compound & symmetry & system & method & surface energy γ [J/m^2] \\
\hline
YAuGe & No. 186 & (10-12) surface & PBE & 1.01 \\
Ba$_4$Pd$_5$P$_3$ & No. 1 & (100) surface & r2SCAN & 0.59 \\
Ni3Tl2S2 & R-3m & (0001) surface, another cut, no spin & PBE & 0.22 \\
NaLa$_5$H$_5$S$_4$ & No. 160 & (0001) surface & r2SCAN & 0.53 \\